[r2SCAN+SOC] Hf3TiPd2 (P4mm), (110) surface, 4.6 Å film (remark: doubtful: it includes the strain energy of another functional's geometry): surface energy γ = 1.9 J/m^2
[GGA-PBEsol] rhombohedral PtNi3 (10-10) surface (R-3m), 6.0-Å-thick slab: surface energy γ = 2.3 J/m^2
[r²SCAN] MnIr2Ni6 (P-1), (010) surface, 8.5 Å film (remark: not the ground state): surface energy γ = 2.6 J/m^2
[GGA-PBEsol] Ge3Si6C (R3m), (11-20) surface, 3.7 Å film: surface energy γ = 0.8 J/m^2
[EAM (force field)] tetragonal FeNi2 (110) surface (I4/mmm), 5.2-Å-thick slab: surface energy γ = 1.9 J/m^2
[r2SCAN+SOC] ZrIrSi (Pnma), (100) surface, 13.0 Å film (remark: doubtful: it includes the strain energy of another functional's geometry): surface energy γ = 2.6 J/m^2
[HSEsol] VPd11 (Cmmm), (010) surface, 5.8 Å film (remark: doubtful: it includes the strain energy of another functional's geometry): surface energy γ = 1.7 J/m^2
[WC] Ba2GaSnAs (P21/m), (010) surface, 4.6 Å film (remark: doubtful: it includes the strain energy of another functional's geometry): surface energy γ = 0.6 J/m^2
[r²SCAN] Ga5PAs4 (Imm2), (100) surface, 4.0 Å film: surface energy γ = 0.6 J/m^2
[r²SCAN] rhombohedral Ta2W5 (0001) surface (R-3m), 6.4-Å-thick slab: surface energy γ = 3.8 J/m^2
[r²SCAN] hexagonal Sc3FeGa3Sn2 (10-10) surface (P-62m), 6.0-Å-thick slab: surface energy γ = 1.0 J/m^2
[GGA-PBEsol] cubic Zr2Ir6B (111) surface (Fm-3m), 4.6-Å-thick slab: surface energy γ = 2.7 J/m^2
[HSEsol] orthorhombic HfCoSi2 (001) surface (Cmcm), 7.8-Å-thick slab (remark: doubtful: it includes the strain energy of another functional's geometry): surface energy γ = 1.9 J/m^2
[HSE] rhombohedral KTiS2 (11-20) surface (R3m), 5.3-Å-thick slab (remark: doubtful: it includes the strain energy of another functional's geometry): surface energy γ = 0.2 J/m^2
[HISS] orthorhombic Ca3In3Sn2 (001) surface (Cmcm), 16.3-Å-thick slab (remark: doubtful: it includes the strain energy of another functional's geometry): surface energy γ = 0.5 J/m^2
[HISS] trigonal Cs2LiIrBr6 (11-20) surface (P-3m1), 11.2-Å-thick slab (remark: doubtful: it includes the strain energy of another functional's geometry): surface energy γ = 0.1 J/m^2